Fr₂CsHF₂ in C2/m, monoclinic | r²SCAN | ε(0) 9.4
RbNaMgO₂ in C2/c, monoclinic | GGA-PBEsol | ε(0) 12.9
Ba3Ga2O6 in I4/mmm | GGA-PBEsol | ε(0) 19.4
Rb₂NaInF₆ in I4/m, tetragonal, +1.2% equibiaxial strain in (110) | GGA-PBEsol (remark: doubtful: the cell may not be fully relaxed) | ε(0) 9.6
Cs₂TiSe₃ in Cmcm, orthorhombic | GGA-PBEsol (remark: doubtful) | ε(0) 16.1
NaCl-type barium polonide | r2SCAN+D4 | ε(0) 12.2
CaPbO3 in R-3, on the lattice of CaSnO3 | GGA-PBEsol | ε(0) 11.4
ScInN₂ in I4₁/amd, tetragonal | GGA-PBEsol | ε(0) 46.0